DFT results

- HfTaN (P4/nmm, No. 129), Nb_Ta defect, sublattice concentration 1/8: r2SCAN-L (remark: doubtful: it includes the strain energy of another functional's geometry) energy of substitution 0.0 eV
- C15 YbAl2, Si_Al defect, sublattice concentration 1/16: MACE-MPA-0 (machine-learned potential) energy of substitution -0.1 eV